Computed values

tetragonal AgF4Na [I4/mcm], temperature: 300 K
functional: r2SCAN
frequency below which phonons contribute 50% of κ_L in 100 nm grains: 56 cm^-1
frequency below which phonons contribute 90% of κ_L in 100 nm grains: 193 cm^-1

monoclinic AgSe3SrY [P21/m], temperature: 600 K
functional: r²SCAN+rVV10
frequency below which phonons contribute 50% of κ_L in 100 nm grains: 38 cm^-1
frequency below which phonons contribute 90% of κ_L in 100 nm grains: 129 cm^-1

monoclinic BrCLaN2 [P21/m], temperature: 300 K
functional: r2SCAN
frequency below which phonons contribute 50% of κ_L in 100 nm grains: 72 cm^-1
frequency below which phonons contribute 90% of κ_L in 100 nm grains: 155 cm^-1

orthorhombic AgF5Mg2 [Cmcm], temperature: 300 K
functional: r2SCAN
frequency below which phonons contribute 50% of κ_L in 100 nm grains: 107 cm^-1
frequency below which phonons contribute 90% of κ_L in 100 nm grains: 337 cm^-1

trigonal F2O6P2Sn [P-3], temperature: 600 K
functional: r²SCAN+rVV10
frequency below which phonons contribute 50% of κ_L in 100 nm grains: 64 cm^-1
frequency below which phonons contribute 90% of κ_L in 100 nm grains: 220 cm^-1

cubic FeGeMnTa [F-43m], temperature: 300 K
functional: r2SCAN
frequency below which phonons contribute 50% of κ_L in 100 nm grains: 119 cm^-1
frequency below which phonons contribute 90% of κ_L in 100 nm grains: 244 cm^-1

tetragonal Ga2MnS4 [P-42m], temperature: 600 K
functional: r2SCAN
frequency below which phonons contribute 50% of κ_L in 100 nm grains: 63 cm^-1
frequency below which phonons contribute 90% of κ_L in 100 nm grains: 117 cm^-1

orthorhombic Al2CaN4Si [Pmn21], temperature: 600 K
functional: r2SCAN
frequency below which phonons contribute 50% of κ_L in 100 nm grains: 134 cm^-1
frequency below which phonons contribute 90% of κ_L in 100 nm grains: 398 cm^-1

α-CaH2, temperature: 300 K
functional: r2SCAN
frequency below which phonons contribute 50% of κ_L in 100 nm grains: 143 cm^-1
frequency below which phonons contribute 90% of κ_L in 100 nm grains: 217 cm^-1

monoclinic CuO8P2V [P21/m], temperature: 600 K
functional: r2SCAN
frequency below which phonons contribute 50% of κ_L in 100 nm grains: 77 cm^-1
frequency below which phonons contribute 90% of κ_L in 100 nm grains: 309 cm^-1

triclinic Ag3C2O6 [P-1], temperature: 300 K
functional: r²SCAN+rVV10
frequency below which phonons contribute 50% of κ_L in 100 nm grains: 45 cm^-1
frequency below which phonons contribute 90% of κ_L in 100 nm grains: 179 cm^-1

HfRuIrGa [F-43m], at 600 K
functional: r2SCAN
frequency below which phonons contribute 50% of κ_L in 100 nm grains: 98 cm^-1
frequency below which phonons contribute 90% of κ_L in 100 nm grains: 174 cm^-1

monoclinic Ga2GeNiO6 [C2/c], temperature: 300 K
functional: r²SCAN+U
frequency below which phonons contribute 50% of κ_L in 100 nm grains: 97 cm^-1
frequency below which phonons contribute 90% of κ_L in 100 nm grains: 237 cm^-1

trigonal O6PtSbSr [P312], temperature: 600 K
functional: r2SCAN
frequency below which phonons contribute 50% of κ_L in 100 nm grains: 65 cm^-1
frequency below which phonons contribute 90% of κ_L in 100 nm grains: 167 cm^-1

tetragonal MnO6SnZr [P42nm], temperature: 300 K
functional: r²SCAN+U
frequency below which phonons contribute 50% of κ_L in 100 nm grains: 112 cm^-1
frequency below which phonons contribute 90% of κ_L in 100 nm grains: 256 cm^-1

LiLa2TaO6 [P21/c], at 300 K
functional: r2SCAN
frequency below which phonons contribute 50% of κ_L in 100 nm grains: 55 cm^-1
frequency below which phonons contribute 90% of κ_L in 100 nm grains: 297 cm^-1

orthorhombic Se2TeY2 [Immm], temperature: 300 K
functional: r²SCAN+rVV10
frequency below which phonons contribute 50% of κ_L in 100 nm grains: 74 cm^-1
frequency below which phonons contribute 90% of κ_L in 100 nm grains: 164 cm^-1

CaCoP2O7 [P-1], at 600 K
functional: r²SCAN+U
frequency below which phonons contribute 50% of κ_L in 100 nm grains: 102 cm^-1
frequency below which phonons contribute 90% of κ_L in 100 nm grains: 947 cm^-1

cubic BrMoS [F-43m], temperature: 600 K
functional: r2SCAN
frequency below which phonons contribute 50% of κ_L in 100 nm grains: 58 cm^-1
frequency below which phonons contribute 90% of κ_L in 100 nm grains: 98 cm^-1

tetragonal La2SrTe4 [I-42d], temperature: 600 K
functional: r²SCAN+rVV10
frequency below which phonons contribute 50% of κ_L in 100 nm grains: 43 cm^-1
frequency below which phonons contribute 90% of κ_L in 100 nm grains: 109 cm^-1

hexagonal NaNbS2 [P63/mmc], temperature: 600 K
functional: r2SCAN
frequency below which phonons contribute 50% of κ_L in 100 nm grains: 111 cm^-1
frequency below which phonons contribute 90% of κ_L in 100 nm grains: 182 cm^-1

BaMn(PO4)2 [P-3], at 300 K
functional: r²SCAN+U
frequency below which phonons contribute 50% of κ_L in 100 nm grains: 113 cm^-1
frequency below which phonons contribute 90% of κ_L in 100 nm grains: 407 cm^-1

cobaltite (AsCoS), temperature: 600 K
functional: r2SCAN
frequency below which phonons contribute 50% of κ_L in 100 nm grains: 124 cm^-1
frequency below which phonons contribute 90% of κ_L in 100 nm grains: 239 cm^-1

α′-AlH3, temperature: 300 K
functional: r2SCAN
frequency below which phonons contribute 50% of κ_L in 100 nm grains: 168 cm^-1
frequency below which phonons contribute 90% of κ_L in 100 nm grains: 282 cm^-1